DFT results

Crystal	Symmetry	System	Functional	Remark	E_f [eV]
Na2CdBr4	Cmmm, orthorhombic	neutral Cd-on-Na antisite defect, 28-atom supercell, referenced to the pure elements	HSE06	doubtful: it includes the strain energy of another functional's geometry	3.40
Hf3IrAu2Al3	P31m, trigonal	neutral Hf-on-Au antisite defect, 27-atom supercell, referenced to the pure elements	LDA	doubtful: it includes the strain energy of another functional's geometry	3.25
BaNbNiAs2	I-4m2	neutral Ni interstitial, 25-atom cell, from the pure elements	MACE-MPA-0 (machine-learned potential)	-	0.07
Mg3Cd5Te8	Pm, monoclinic	neutral Mg vacancy (site 3 of 3), 32-atom supercell, referenced to the pure elements	TM	doubtful: it includes the strain energy of another functional's geometry	3.77